{"formula": "(114)[11̄0] Σ9 symmetric tilt grain boundary in fcc Cu", "case": "pulled along its normal at 0 K with the lateral lattice held, 54-site bicrystal 2.5 Å across at its narrowest with boundaries 12 Å apart", "xc": "DFT (PBEsol)", "remark": "not checked against measurements; a lower structure of the boundary may exist; the cell's two boundaries interact; the boundary gave way in part first, so it may depend much on the loading steps", "change in ideal tensile strength relative to the perfect crystal pulled the same way in its primitive cell [%]": -21.9}